compound  symmetry  case  theory  result  expt.
CaTi6O12  C2/m  -  r2SCAN meta-GGA  density 3.80 g/cm3; energy relative to competing phases 36 meV atom⁻¹; cohesion energy 6.67 eV atom⁻¹  -
Ca8Mn15BeP16  P3m1  -  r2SCAN meta-GGA  density 3.55 g/cm3; cohesion energy 4.05 eV atom⁻¹  -
Ag32Po(SO4)8Te7  R3  -  r²SCANh  density 6.61 g/cm3; energy relative to competing phases -2 meV atom⁻¹  -
GeSi64  P-43m  -  r2SCAN meta-GGA  density 2.38 g/cm3; energy relative to competing phases 70 meV atom⁻¹; cohesion energy 4.59 eV atom⁻¹; DOS at the Fermi level 0.25 per eV per atom  -
NbNi4In  P4/nmm  -  r2SCAN meta-GGA  density 8.55 g/cm3; energy relative to competing phases 142 meV atom⁻¹; cohesion energy 4.69 eV atom⁻¹; DOS at the Fermi level 0.61 per eV per atom  -
ordered LaGe0.5Si1.5  Imm2  -  HSE06 hybrid DFT  density 5.42 g/cm3; energy relative to competing phases 22 meV atom⁻¹  -
HoHI2  P6_3/mmc  -  r²SCAN+rVV10  density 6.69 g/cm3; energy relative to competing phases -63 meV atom⁻¹  -
AuGa6Br6Cl5  P1  -  r²SCAN+rVV10  density 4.02 g/cm3; energy relative to competing phases 47 meV atom⁻¹; cohesion energy 2.98 eV atom⁻¹  -
Ca8Pt  Fm-3m  -  r2SCAN meta-GGA  density 2.41 g/cm3; energy relative to competing phases 9 meV atom⁻¹; cohesion energy 2.76 eV atom⁻¹; DOS at the Fermi level 0.95 per eV per atom  -
MgZrTa2O8  C2/c  -  r2SCAN meta-GGA  density 7.28 g/cm3; energy relative to competing phases 1 meV atom⁻¹; cohesion energy 7.13 eV atom⁻¹  -
K4Sc14S21  C2/m  -  r2SCAN meta-GGA  density 2.73 g/cm3; energy relative to competing phases 26 meV atom⁻¹; cohesion energy 5.24 eV atom⁻¹; DOS at the Fermi level 0.28 per eV per atom  -
Sc4Ti4WRu6Ir  Fm-3m  -  DFT (PBEsol)  density 9.24 g/cm3; energy relative to competing phases 126 meV atom⁻¹; DOS at the Fermi level 0.74 per eV per atom  -
Sc2TeS2  Fddd  -  r2SCAN meta-GGA  density 3.82 g/cm3; energy relative to competing phases 38 meV atom⁻¹; cohesion energy 5.15 eV atom⁻¹  -
GaGe31  I-43m  no spin  r2SCAN meta-GGA  density 5.27 g/cm3; cohesion energy 3.84 eV atom⁻¹; DOS at the Fermi level 0.104 per eV per atom  -
CuMg(OH)4  P-1  -  r²SCAN+U+rVV10  density 3.31 g/cm3; energy relative to competing phases 20 meV atom⁻¹  -
NdPt4In  C2221  no spin  r2SCAN meta-GGA  density 15.40 g/cm3; DOS at the Fermi level 0.501 per eV per atom  -
ordered Cd0.25Zn0.75S  I-42m  -  r²SCAN+rVV10  density 4.39 g/cm3; energy relative to competing phases 10 meV atom⁻¹; cohesion energy 3.25 eV atom⁻¹  -
AgVMoS4  Cmcm  -  r²SCAN+rVV10  density 4.96 g/cm3; energy relative to competing phases 48 meV atom⁻¹; cohesion energy 4.62 eV atom⁻¹  -
Fe7Al3B8  P6/mmm  -  r2SCAN meta-GGA  density 6.01 g/cm3; energy relative to competing phases 64 meV atom⁻¹; cohesion energy 5.39 eV atom⁻¹; DOS at the Fermi level 0.23 per eV per atom  -
HgUO4  R-3m  -  r2SCAN meta-GGA  density 10.65 g/cm3; cohesion energy 5.13 eV atom⁻¹  -
ZrHgSiTe  P4/nmm  -  r²SCAN+rVV10  density 7.85 g/cm3; energy relative to competing phases 21 meV atom⁻¹; cohesion energy 4.18 eV atom⁻¹; DOS at the Fermi level 0.21 per eV per atom  -
Ti39S40  Cm  -  DFT (PBEsol)  density 4.59 g/cm3; energy relative to competing phases 11 meV atom⁻¹; DOS at the Fermi level 0.17 per eV per atom  -
Fe3Te4  I-42m  -  r2SCAN meta-GGA  density 5.42 g/cm3; energy relative to competing phases 132 meV atom⁻¹; cohesion energy 3.28 eV atom⁻¹  -
Zr4TaC5  I4/m  -  r2SCAN meta-GGA  density 7.98 g/cm3; energy relative to competing phases 5 meV atom⁻¹; cohesion energy 7.84 eV atom⁻¹; DOS at the Fermi level 0.18 per eV per atom  -
Ni2Pt  I4/mmm  -  r2SCAN meta-GGA  density 14.08 g/cm3; energy relative to competing phases 122 meV atom⁻¹; cohesion energy 4.98 eV atom⁻¹; DOS at the Fermi level 1.11 per eV per atom  -
YBiOS2  P4/nmm  -  r2SCAN meta-GGA  density 5.82 g/cm3; energy relative to competing phases 54 meV atom⁻¹; cohesion energy 4.95 eV atom⁻¹  -
Ba3Sr4Ge13  P2_1/m  -  r2SCAN meta-GGA  density 5.23 g/cm3; cohesion energy 3.75 eV atom⁻¹; DOS at the Fermi level 0.165 per eV per atom  -
double perovskite Sr2TmSbO6  -  -  r2SCAN meta-GGA  density 6.78 g/cm3; energy relative to competing phases -85 meV atom⁻¹  Sr2TmSbO6 (tetragonal): density 6.86 g/cm³
Al5GeSe4  P-3m1  -  r2SCAN meta-GGA  density 3.42 g/cm3; energy relative to competing phases 95 meV atom⁻¹; cohesion energy 3.82 eV atom⁻¹; DOS at the Fermi level 0.07 per eV per atom  -
CdGa2Al2SiSb6  I-42d  -  r²SCAN+rVV10  density 5.05 g/cm3; energy relative to competing phases 43 meV atom⁻¹; cohesion energy 3.16 eV atom⁻¹  -
CaFe4P2  P4_2/mnm  -  r2SCAN meta-GGA  density 5.49 g/cm3; energy relative to competing phases 55 meV atom⁻¹; cohesion energy 4.42 eV atom⁻¹; DOS at the Fermi level 0.44 per eV per atom  -
Hf2ZrB6  P6/mmm  -  r2SCAN meta-GGA  density 9.45 g/cm3; energy relative to competing phases 1 meV atom⁻¹; cohesion energy 7.24 eV atom⁻¹; DOS at the Fermi level 0.08 per eV per atom  -